DFT results

With r²SCAN+rVV10, we obtain for a surface Al atom (bonded to 3 O, and to I of the adsorbate; 0.4 Å above the adsorbate-free surface's top heavy atom; one of 3 alike) beside reacted TiI4 (split into I3Ti (on Al and O) and I (on Al)) on clean (0001)-oriented α-Al2O3 surface (θ = 0.73 nm⁻²) (remark: other products may be lower) a minimum Al–O bond length of 1.68 Å, a longest Al–O bond length of 1.83 Å and a surface–adsorbate Al–I bond length of 2.60 Å.
Calculations on gaseous CoCl2 (name: cobalt dichloride) with ωB97M-V without VV10//ωB97X-D3(BJ) (remark: not checked against measurements) yield an average static electronic dipole polarizability of 8.24 Å³.